{"formula": "orthorhombic cesium iron titanium oxide (CsFeTiO4)", "sg": "Pmma, no. 51", "xc": "DFT-r2SCAN", "formation energy [eV atom⁻¹]": -2.42}
{"formula": "trigonal potassium barium chromium fluoride (KBaCrF6)", "sg": "P3m1, no. 156", "xc": "r2SCAN+U", "formation energy [eV atom⁻¹]": -3.52}